formula, symmetry, system, functional, remark, result
tetragonal In7NP6, #119, -, PET-MAD-S 1.6+D3(BJ) (machine-learned potential), -, cell volume per atom 24 Å³ per atom
monoclinic Ni4Mo3WO16, #5, -, r2SCAN, -, cell volume per atom 11 Å³ per atom
monoclinic IrAuS4, #10, "(001) plane strained biaxially by +2.25%, remaining dimensions unchanged", ωB97X, -, calculated minimum direct band gap 6.070 eV
Rb2Na2Pb4SbAs3, Cm, -, TPSS, -, calculated VBM–CBM gap 0.4 eV
monoclinic Zr2S2SeTe, #11, -, PBEsol, -, cell volume per atom 26 Å³ per atom
AgMn2GaSe4, I-42m, -, PBEsol, not the ground state, calculated VBM–CBM gap 0.0 eV
rhombohedral KHI2, #166, -, r2SCAN, -, cell volume per atom 46 Å³ per atom
trigonal NaLiZnSe2, #156, -, PBEsol, -, cell volume per atom 21 Å³ per atom